Calculated properties

We ran LAK on r²SCAN geometries on an O atom (bonded to 4 In; to 3 In without the defect; 3.18 Å from the defect) at an O vacancy (charge 0; the missing O was bonded to 1 In, 1 Ga and 1 Zn; nearest metals Zn at 1.6 Å, Ga at 1.8 Å, In at 2.5 Å, Zn at 2.6 Å and In at 3.1 Å) in low-density amorphous structure of InGaZnO4 at 5.24 grams per cubic centimetre (remark: such values missed their lab check; a learned potential made the glass) and found that its ¹⁷O QCC (C_Q) is -3.55 MHz.